Computed values

When the reaction 2 RhCp(CO)2(g) + 11 AlH(CH3)2(g) → Rh2Al9(s) + 2 AlCp(g) + 5/2 C2H2(g) + 4 CO(g) + 2 H2(g) + 17 CH4(g) is calculated with ωB97M(2) with measured sublimation enthalpies and rev-vdW-DF2's formation energy of the solid (remark: the same calculation in ωB97M-V missed its lab check), the heat of reaction at 298 K (ΔH) is -9.31 eV.